Computed values

With vdW-DF2, we obtain for a (11-20) slab of Cs2LiCrBr6 (space group P-3m1, #164) (thickness t = 11.2 Å) a highest spin magnetic moment among all atomic sites of 2.850 μB.
With optB86b-vdW+U, we obtain for CaMnCl4 (space group P2/m, #10) a highest spin magnetic moment among all atomic sites of 4.604 μB.